Simulation summary

At the GGA-PBE level, tetragonal KAlF₄ (I-4m2) shows a bulk modulus of 18 GPa.